When the band of the Si-O stretch of OH bonded to Si (mixed with the bend of OH bonded to Si; motion of the slab's own bonds; the higher in wavenumber of 2 such; 2 modes per cell) at the reacting site before the step O-H* + (O)2MoCl3* → (O)3MoCl2* + HCl (earlier: MoCl5 binds at O-H and loses Cl as HCl, then the grafted group loses Cl as HCl to another O-H) on OH-terminated amorphous SiO₂ (4.1 OH nm⁻²) (simulation cell of 1.5 nm²) is calculated with r2SCAN+rVV10 (remark: one small patch, and a learned potential made the glass; noisy force constants), the axial component of the bond's Cartesian interatomic force constant is 26.1 eV/Å² and the proportion of the band due to the named motion is 63 %.
We ran r2SCAN+rVV10 on the band of the Al-O stretch of OH bonded to Al (mixed with the motion of the slab's own bonds; one mode per cell) at the reacting site after the step O-H* + Hf(NMe2)4 → O-Hf(NMe2)3* + HNMe2 on OH/H-terminated AlN(101̄0) (one OH on each surface Al, one H on each surface N) (simulation cell of 0.9 nm²) (remark: noisy force constants; the product may have lower forms) and found that its axial component of the bond's Cartesian interatomic force constant is 19.1 eV/Å² and its proportion of the band due to the named motion is 78 %.